Calculated properties

HfTiMoPd (space group P4mm, #99), (110) slab, t_film = 9.1 Å | LDA (VWN) (remark: doubtful: it includes the strain energy of another functional's geometry) | γ_surf 2.3 J/m2
TaCo2Ni (space group R-3m), (0001) surface, 6.2 Å film | LDA+SOC (remark: doubtful: it includes the strain energy of another functional's geometry) | γ_surf 3.4 J/m2
Ag2Sn3GeTe6 (space group P-1) | hybrid DFT (HSE06) | electronic DOS in a window of about ±0.4 eV centered on the Fermi energy 0.294 states/eV per atom
MgRh2BiO6 (space group R3, #146), neutral O-site vacancy (3-fold site), supercell size: 40 atoms | DFT (r2SCAN) (remark: doubtful: the average over energy may be far from the value at the Fermi level itself, and can even change the other way) | electronic DOS in a window of about ±0.4 eV centered on the Fermi energy 0.295 states/eV per atom
FePt4Ni4 (space group I4/mmm, #139), (110) slab, t_film = 11.1 Å | r²SCAN+rVV10 | work function Φ 5.3 eV
Ti3PtSe6 (space group R-3, #148), neutral Se-site vacancy, 30-atom cell, chemical potentials of the pure elements | r²SCAN+SOC (remark: doubtful: it includes the strain energy of another functional's geometry) | energy of formation 2.5 eV
MoVS4, substitutional Cl impurity at the S site (next to 2 Mo and 1 V) in a sheet, 1 of 24 replaced | HISS (remark: doubtful) | work function Φ 6.2 eV
Li2SiTeO6 (space group R3, #146), substitutional vanadium impurity at the Te site, 1 of 7 replaced | hybrid DFT (HSE06) | unit cell dimension a 4.868 angstrom | length of lattice vector c 14.30 angstrom | average distance from the dopant site to its 6 nearest neighbors 1.870 angstrom | per-atom volume change ΔV/V0 -1.030 %
LiNbO2 (space group P63/mmc), Se substituting for O, 25% Se | DFT (LDA) | calculated widest DOS gap near the Fermi level EF 0.898 eV | calculated energy gap between occupied and unoccupied states 0.898 eV
Cs5AuAs2 (space group R-3m, #166), substitutional Cd impurity at the Au site, 1 of 4 replaced | DFT (r2SCAN) | unit cell dimension a 6.288 angstrom | length of lattice vector c 28.59 angstrom | average distance from the dopant site to its 2 nearest neighbors 2.525 angstrom | per-atom volume change ΔV/V0 1.359 %
PrSF (space group P4/nmm, #129) | HISS | calculated widest DOS gap near the Fermi level EF 2.578 eV | calculated energy gap between occupied and unoccupied states 2.578 eV | maximum spin magnetic moment on a single atom 1.945 Bohr magnetons [measured: optical gap = 2.6 eV (tetragonal, PbFCl type, diffuse reflectance)]
Ca3InGa, (001) film, t_film ≈ 8 Å, surface ∥ parent {110}_tet, Ba replacing the outermost Ca | HISS | calculated VBM–CBM gap 0.0 eV
Ag2HgSiS4 (space group Pmn21), Cu substituting for Hg, 1 in 4 | DFT (r2SCAN) | energy of substitution 0.3 eV
WCr5 (space group C2/m, #12), (110) slab, t_film = 11.0 Å | optPBE-vdW (remark: doubtful: it includes the strain energy of another functional's geometry) | γ_surf 3.5 J/m2
skutterudite rhodium triarsenide, substitutional Fe impurity at the Rh site, 1 of 8 replaced | MACE-MPA-0 (machine-learned potential) | energy of substitution 1.2 eV
FeCo3Ni3 (space group P6_3/m, #176) | EAM (force field) | mean atomic volume 11 Å^3/atom
Zn2SnSiP4 (space group I-4, #82), substitutional As impurity at the P site, 1 of 16 replaced | r²SCAN+SOC | calculated widest DOS gap near the Fermi level EF 1.418 eV | calculated energy gap between occupied and unoccupied states 1.418 eV
Cd2SnSe4 (space group Fmm2, #42) | PET-MAD-S 1.6 (machine-learned potential) | mean atomic volume 30 Å^3/atom
SrLa3Li2 (space group P4/mmm, #123) | DFT (PBEsol) | electronic DOS in a window of about ±0.4 eV centered on the Fermi energy 1.508 states/eV per atom
AgCuGa2Se4 (space group I-4, #82) | hybrid DFT (HSE06) | E_f -0.6 eV/atom
MgZnIn (space group P-6m2, #187), (11-20) slab, t_film = 11.6 Å | DFT (r2SCAN) | electronic DOS in a window of about ±0.2 eV centered on the Fermi energy 0.375 states/eV per atom
TbRuGa3 (space group Pm-3m), neutral Tb-on-Ru antisite, 30-atom cell | DFT (PBEsol) | mean radial displacement of the defect's first coordination shell (positive outward) 0.134 angstrom | greatest distance moved by any host atom 0.141 angstrom
monoclinic indium tantalate, substitutional H impurity at the O site (next to 1 In and 2 Ta), x_H = 3.12% | DFT (r2SCAN) | unit cell dimension a 4.864 angstrom | lattice parameter b 5.793 angstrom | length of lattice vector c 5.176 angstrom | average distance from the dopant site to its 3 nearest neighbors 2.110 angstrom | per-atom volume change ΔV/V0 0.463 %
Ti3MoRh (space group Cmcm, #63) | DFT (PBEsol) | B0 175 GPa